DFT results

LDA gives C1 Ge3 (No. 187) a B0 of 98 GPa.